Simulation summary

* Cu, neutral O_i, 27-atom supercell, elemental reference states: SevenNet-l3i5 (machine-learned potential) formation enthalpy 0.33 eV
* Zr4Co4BiSb3 in P-43m, neutral Co_i, 24-atom supercell, elemental reference states: PBE formation enthalpy 1.71 eV